Simulation summary

Calculations on CH3CHC(a) → CH2CHC(a) + H(a) on Al3Sc(111)-Al/Sc with rev-vdW-DF2 (remark: not checked against measurements) yield a reaction energy (each species adsorbed separately) of 0.24 eV. With detailed balance with unit sticking on rev-vdW-DF2, we obtain for CH3NHCHCH2 adsorbed on the Ni(111) surface (remark: this method missed its lab check on binding energies) a log10 of the desorption rate constant in s⁻¹ (200 °C) of 2.2, a log10 of the desorption rate constant in s⁻¹ (300 °C) of 5.0 and a log10 of the desorption rate constant in s⁻¹ (400 °C) of 6.9. With HSE06 ΔSCF, we obtain for an O atom (bonded to 2 Si at 1.65 to 1.68 Å with an angle of 131°; 3.2 Å from the defect's centre; 1.4 Å into the amorphous SiO2 from the Si/SiO2 interface at the channel's upper face) at a Si dangling bond (backed by three Si) (charge 0; spin moment 1 μB; 0.7 Å into the Si from the Si/SiO2 interface at the channel's upper face) in a stack of Si(001) channel with La-doped HfO2/SiO2 as gate dielectric (remark: atoms' shifts narrowly missed their lab check; one small model of the interface; the mean of any spin-split line) a core-level O 1s binding-energy shift (relative to the same atom without the defect) of -0.04 eV. Calculations on Pd7P3 (space group R-3, #148) (DFT-r2SCAN optimised crystal structure) with r2SCAN + Boltzmann transport with a constant mean free path (remark: not checked against measurements) yield a transverse orbital magnetoresistance Δρ/ρ (averaged over three axes, with field times mean free path at 100 T nm) of 3.3 %, a transverse orbital magnetoresistance Δρ/ρ (averaged over three axes, with field times mean free path at 1000 T nm) of 71 %, a longitudinal orbital magnetoresistance Δρ/ρ (averaged over three axes, with field times mean free path at 100 T nm) of 2.0 % and a longitudinal orbital magnetoresistance Δρ/ρ (averaged over three axes, with field times mean free path at 1000 T nm) of 33 %.